When gaseous Ir(OAc)3 is calculated with PBE0-D3(BJ), the d(Ir-O), centre to ligand is 2.060 angstrom, the IAO charge on the central Ir is 1.18 e and the Bader charge of the central Ir atom is 1.48 e.
When gaseous IrOCl⁺ (doublet, cation of: chlorooxoiridium) is calculated with ωB97X-D3(BJ), the Ir–O interatomic distance is 1.620 angstrom, the Ir–Cl interatomic distance is 2.112 angstrom and the angle Cl-Ir-O is 145 degrees.
We ran ωB97X-D3(BJ) on the reactant complex of the gas-phase protolysis Ir(acac)(cod) + N2H4 → Ir(NH2NH)(cod) + Hacac (singlet; Hacac: acetylacetone (enol), acac: acetylacetonate, cod: 1,5-cyclooctadiene) and found that its iridium–oxygen distance for the bond that the reaction cleaves is 2.07 angstrom, its Mayer bond order of the reaction's scissile Ir–O bond is 0.68, its hydrogen–nitrogen distance for the bond that the reaction cleaves is 1.02 angstrom, its Mayer bond order of the reaction's scissile H–N bond is 0.98, its Ir–N separation for the bond created by the reaction is 2.31 angstrom and its bond order (Mayer) of the Ir–N bond formed on going from reactants to products is 0.35.
We ran ωB97X-D3(BJ) on the reactant complex of the gas-phase ligand exchange Ir(acac)(CO)2 + AlI3 → IrI(CO)2 + Al(acac)I2 (singlet; acac: acetylacetonate) and found that its iridium–oxygen distance for the bond that the reaction cleaves is 2.10 angstrom, its Mayer bond order of the reaction's scissile Ir–O bond is 0.62, its aluminum–iodine distance for the bond that the reaction cleaves is 2.49 angstrom, its Mayer bond order of the reaction's scissile Al–I bond is 1.05, its Ir–I separation for the bond created by the reaction is 3.14 angstrom and its bond order (Mayer) of the Ir–I bond formed on going from reactants to products is 0.16.
When the gas-phase oxygen transfer Ir(C2H4)Cp + N2O → IrO(C2H4)Cp + N2 is calculated with ωB97X-D3(BJ), the length of the new iridium–oxygen bond in the first reaction product is 1.78 angstrom, the MBO(Ir–O) for the new bond in the first product is 1.59 and the Ir Hirshfeld charge (first product) is 0.27 e.
We ran ωB97X-D3(BJ) on an intermediate of the gas-phase silylation Ir(acac)(CO)2 + Si2H6 → Ir(SiH3)(CO)2 + SiH3OC(CH3)(CHC(CH3)(O)) (singlet, whose only reacting bonds are the old Ir-O and the new Ir-Si; acac: acetylacetonate) and found that its iridium–oxygen distance for the bond that the reaction cleaves is 2.07 angstrom, its Mayer bond order of the reaction's scissile Ir–O bond is 0.75, its d(Si–Si) of the breaking bond is 3.14 angstrom, its MBO(Si–Si), bond broken by the reaction is 0.13, its Ir–Si separation for the bond created by the reaction is 2.40 angstrom and its bond order (Mayer) of the Ir–Si bond formed on going from reactants to products is 0.82.
When gaseous Ir(OAc)2⁺ (triplet, cation of: bis(acetato)iridium) is calculated with ωB97X-D3(BJ), the Ir–O distance (center to ligand) is 1.996 angstrom, the minimum bond angle θ(O–Ir–O) is 65 degrees and the largest ∠O–Ir–O is 180 degrees.
When the gas-phase oxygen transfer Ir(acac) + N2O → IrO(acac) + N2 (acac: acetylacetonate) is calculated with ωB97X-D3(BJ), the length of the new iridium–oxygen bond in the first reaction product is 1.70 angstrom, the MBO(Ir–O) for the new bond in the first product is 2.07 and the Ir Hirshfeld charge (first product) is 0.32 e.
We ran ωB97X-D3(BJ) on gaseous IrO2H⁺ (doublet, cation of: hydridodioxoiridium) and found that its Ir–O distance (center to ligand) is 1.656 angstrom, its Ir–H interatomic distance is 1.579 angstrom, its angle H-Ir-O is 102 degrees and its oxygen–iridium–oxygen angle is 138 degrees.
We ran ωB97X-D3(BJ) on the gas-phase silylation Ir(acac)(cod) + SiH4 → Ir(SiH3)(cod) + Hacac (Hacac: acetylacetone (enol), acac: acetylacetonate, cod: 1,5-cyclooctadiene) and found that its Ir–O interatomic distance for the bond that reacts in the first reactant is 2.06 angstrom, its first-reactant Mayer bond order for the Ir–O bond that undergoes reaction is 0.87, its Hirshfeld charge of Ir in the first reactant is 0.20 e, its H–Si interatomic distance for the bond undergoing reaction in the second reactant is 1.48 angstrom and its Mayer bond order of the reacting H-Si bond in the second reactant is 0.96.
When gaseous Ir(acac)(CO)2⁺ (doublet, cation of: (acetylacetonato)dicarbonyliridium) is calculated with ωB97X-D3(BJ), the Ir–O distance (center to ligand) is 1.996 angstrom, the Ir–C distance (center to ligand) is 1.933 angstrom, the carbon–iridium–carbon angle is 93 degrees, the smallest C–Ir–O bond angle is 88 degrees, the maximum bond angle θ(C-Ir-O) is 179 degrees and the oxygen–iridium–oxygen angle is 91 degrees.
We ran ωB97X-D3(BJ) on gaseous Ir(hfac)⁺ (doublet, cation of: (hexafluoroacetylacetonato)iridium) and found that its Ir–O distance (center to ligand) is 1.920 angstrom and its oxygen–iridium–oxygen angle is 99 degrees.